Simulation summary

Compound	Space group	Functional	Crystallographic density D$_{x}$ [g/cc]	E$_{hull}$ (compound itself excluded from the hull) [meV per atom]	E$_{coh}$ [eV per atom]
La$_{11}$LuY$_{12}$O$_{48}$	Cm	r2SCAN meta-GGA	5.83	30	6.40